- FeNi2P in Pnma: DFT-r2SCAN first-neighbor distance r(Ni–P) 2.21 Å, first-neighbor distance r(Fe–P) 2.37 Å
- Ca3LaAl8 in P3m1: DFT-r2SCAN NN Al–Al separation 2.79 Å, first-neighbor distance r(Ca–Al) 3.30 Å, first-neighbor distance r(La–Al) 3.31 Å
- BiPdSbO6 in P-31c: DFT-r2SCAN first-neighbor distance r(Sb–O) 1.99 Å, first-neighbor distance r(Pd–O) 2.00 Å, first-neighbor distance r(Bi–O) 2.37 Å
- V4C2P in Cmcm: DFT-r2SCAN first-neighbor distance r(V–C) 1.99 Å, first-neighbor distance r(V–P) 2.32 Å
- ludwigite-type MgFe2O2(BO3): r2SCAN+U first-neighbor distance r(B–O) 1.37 Å, first-neighbor distance r(Mg–O) 1.98 Å, first-neighbor distance r(Fe–O) 2.00 Å
- Ti3Ru4Al in I4/mmm: DFT-r2SCAN first-neighbor distance r(Ti–Ru) 2.61 Å, first-neighbor distance r(Ru–Al) 2.64 Å
- TiNi14Ga in P4/mmm: DFT-r2SCAN NN Ni–Ni separation 2.46 Å, first-neighbor distance r(Ni–Ga) 2.49 Å, first-neighbor distance r(Ti–Ni) 2.49 Å
- Sc2PtS in Cmcm: DFT-r2SCAN first-neighbor distance r(Sc–S) 2.63 Å, first-neighbor distance r(Sc–Pt) 2.67 Å